First-principles data

1. tantalum vanadium selenide (TaVSe5) (No. 6), under an applied pressure of 3 GPa: PBE+D3(BJ) longest distance from Ta to its first shell of neighbours 2.504 Å, change in volume -11.18 %
2. MgZn3O4 (Cm), +2.4% biaxial strain in the (100) plane, other dimensions held: MACE-MPA-0 (machine-learned potential) lowest optical phonon at the zone centre (negative if imaginary) 97.27 cm⁻¹
3. chromium iron boride (CrFe2B3) (No. 38): GGA-PBEsol net moment 0.57 μB per atom
4. FeOCl-type ZrNI: PBE+D3(BJ) volume 23.9 Å³ per atom
5. platinum cobalt nickel silicide (Pt6CoNiSi8) (No. 8): GGA-PBEsol lattice constant a 11.75 Å, lattice constant b 7.070 Å, lattice constant c 5.430 Å, density 11.14 g/cm³, mean distance to the nearest neighbour 2.353 Å, β of the conventional cell 90.22 °
6. intermetallic Hf2CoCu (No. 123): r²SCAN volume 16.0 Å³ per atom
7. Ga2SeTe2, nanosheet, in the unit cell of Sb2SeTe2: GGA-PBEsol lowest optical phonon at the zone centre (negative if imaginary) -136.0 cm⁻¹
8. WTiSe2Te2 (No. 156): optB88-vdW calculated band gap 0.00 eV
9. tantalum tungsten nitride (Ta3W3N4) (No. 99), uniaxial strain ε = +0.75% along [001]: PET-OMat-S (machine-learned potential) volume 11.9 Å³ per atom
10. cobalt zinc germanide (CoZnGe4) (No. 140): GGA-PBE lattice constant a 6.140 Å, lattice constant c 10.38 Å
11. strontium cerium oxide (SrCeO3) (No. 156), (0001) in-plane biaxial strain of +1.6%: r²SCAN volume 15.6 Å³ per atom
12. CrPS4, sheet: LDA ionization potential 5.87 eV
13. La2FeAlO6 (P4/mmm): GGA-PBE (remark: doubtful: the run may have ended in a false, metastable or unconverged electronic or spin state) energy of formation -2.79 eV per atom
14. strontium hafnium nickel antimonide (SrHfNi2Sb2) (No. 160): GGA-PBEsol density of states within about 0.2 eV of the Fermi level 0.225 states/eV per atom
15. ordered Sc0.5Al0.5N (No. 123), under an applied pressure of 6 GPa: GGA-PBE bulk modulus 238 GPa
16. rock-salt NbN: GGA-PBE density of states within about 0.2 eV of the Fermi level 0.476 states/eV per atom